Computed values

Q: What does r²SCAN give for La2AuSi2 (lanthanum gold silicide) in #12?
A: The elastic constant (C11) is 132 GPa, the elastic constant (C12) is 49.8 GPa, the elastic constant (C13) is 46.4 GPa, the elastic constant (C22) is 140 GPa, the elastic constant (C23) is 52.1 GPa and the elastic constant (C33) is 138 GPa.

Task: estimate the r²SCAN result for the Ti-Nb-Zn compound Ti2NbZn in #123.
Answer: nearest neighbours (Ti–Zn) 2.79 Å and nearest neighbours (Ti–Nb) 2.80 Å

Task: estimate the r²SCAN result for W2Ru5Ir in Amm2.
Answer: unscreened plasma energy of free electrons 4.97 eV, least unscreened plasma energy over polarisations 4.47 eV, lowest plasmon 11.16 eV, sunlight absorbed by an opaque piece 35 %, daylight through a 10 nm film 10 % and width of hyperbolic range 0.00 eV

Q: What does r²SCAN give for AuBe5-type ZrNi5?
A: The bulk modulus is 197 GPa.